At the PBEsol at r2SCAN's lattice level, a nearest-neighbor Be(Ga)–H(i) pair in CuAu-type GaInAs2 (In and Ga in alternate (001) planes (the real alloy is mostly random), charge 0, Cs symmetry) (remark: the cell may be too small) shows a d(H–As) at the defect (64-atom host supercell, 1 k-point) of 1.562 Å and a d(Be–H) at the defect (64-atom host supercell, 1 k-point) of 1.839 Å.